VPbTlCl6 in P312 by r2SCAN+U+rVV10 => formation energy relative to the convex hull 67 meV atom⁻¹, crystallographic density D_x 4.15 g/cm³, formation energy with SOC -1.283 eV per atom